| crystal | symmetry | case | method | remark | result |
|---|---|---|---|---|---|
| an O vacancy with added 2 H near the interface of amorphous Al2O3 on amorphous SiO2 | - | 2.6 Å into the amorphous Al2O3 from interface 1 | HISS | one site in one model; a nearby site is lower; a lower state of another sort isn't counted; a lower structure may be missing; the passivant doesn't stay bonded at the defect; includes a wider rearrangement of the stack; not checked against measurements | total energy gain from adding 2 free H atoms, charge state +2 throughout 5.62 eV; total binding energy with respect to 2 isolated H atoms (positive = stable), Fermi level at the middle of the a-Al2O3 band gap 5.62 eV |
| hydroxylated rutile SnO2(110), with 4.7 terminal OH and 4.7 bridging OH per nm² | - | ordered monolayer of the aminosilane C14H16F17NSi (O-H* + R-SiMe2(NMe2) → O-SiMe2R* + HNMe2, R = 1H,1H,2H,2H-perfluorodecyl), 3.11 × 10¹⁴ molecules/cm², 2 per cell | BEEF-vdW on rev-vdW-DF2 geometries | not checked against measurements; sensitive to the slab's thickness | per-molecule reaction energy ΔEr (from the uncoated surface and gaseous reactant, ΔEr < 0 favorable) -0.74 eV |
| Si2N2O | Cmc2_1 | (B_Si–O_N) defect complex, charge -1, spin 1/2, about C1 symmetry, nucleus: N with 1 B at 1.54 Å and 2 Si at 1.69 to 1.71 Å, 1.54 Å from the atom with the most spin | HSE | this charge is never the stable one | ¹⁴N HFC principal value Aii (lowest in magnitude) 48.8 MHz; nitrogen-14 hyperfine interaction tensor eigenvalue with the middle absolute value 49.3 MHz; largest-magnitude principal component of the nitrogen-14 hyperfine interaction 55.9 MHz; core-polarization contribution to the ¹⁴N isotropic hyperfine coupling constant -0.51 MHz |
| beta-Ga2O3 | C2/m | Cl on O's site next to Mg on Ga's site, charge +1, spin 1/2, on the O site with 3 Ga at a mean 1.91 Å and the Ga site with 6 O at a mean 2.00 Å, about C1 symmetry, nucleus: O with 3 Ga at 1.85 to 1.93 Å, 2.74 Å from the atom with the most spin | HSE | - | a_iso(¹⁷O) -5.28 MHz; ¹⁷O dipolar hyperfine coupling T (A∥ = a_iso + 2T) -6.13 MHz; ¹⁷O quadrupole coupling constant 6.67 MHz; η 0.13; Voronoi spin population of the atom 0.032 electrons; s contribution to the site's PAW-sphere spin magnetisation 0.001 electrons |
| GaSb (F-43m) with Mg on 3.12% of the Ga sites (5.5×10²⁰ cm⁻³) | - | periodic array of neutral dopants, at the undoped r2SCAN+rVV10 lattice, no spin-orbit coupling | r²SCAN | not checked against measurements | L-valley energy relative to the conduction band minimum in the undoped host 0.194 eV; change from undoped to doped in the band-edge-referenced energy of the L conduction valley -0.022 eV; position of the conduction band's Δ minimum (k = 0.81 ΓX) with respect to Ec before doping 0.557 eV; doping-induced change in the Δ-valley energy (k = 0.81 ΓX) relative to the conduction band edge -0.030 eV |
| Ga(C5H8NO2)(H2O)4²⁺ (aq) | - | octahedral, singlet, ligand bound by 1 amine N and 1 carboxyl O; ligand, in any protonation state: L-prolinate | ωB97M-V/SMD//B3LYP-D4 with no outer waters | - | Ga–O(carboxyl) Wiberg bond index 0.49; Ga–ligand Wiberg bond order (amine N donor) 0.45; min. Ga–O(aqua) Wiberg bond order (WBO) 0.37; largest Ga–water Wiberg bond order 0.39 |
| N2O adsorbed on Ir(111) with a precoverage of 7.8 CO nm⁻² | - | supercell area of 1.03 nm² | rev-vdW-DF2 | this method missed its lab check on clean surfaces; the layer rearranges into a higher form than its reference, and a lower one may exist | adsorption energy E_ads (negative = bound) -0.18 eV; adsorption energy relative to that on the clean surface (positive = destabilized) 0.38 eV |
| a Ge dangling bond (backed by three Ge) with B in place of the Ge near the interface of Al2O3 on Ge(001) | - | 0.5 Å into the Ge from interface 2, the lower (001) face of Ge against Al2O3 | r²SCAN | one site in one model; the same calculation in HSE06 missed its lab check | Fermi energy relative to the Ge VBM at which charge states 0 and -1 are equally stable 0.16 eV |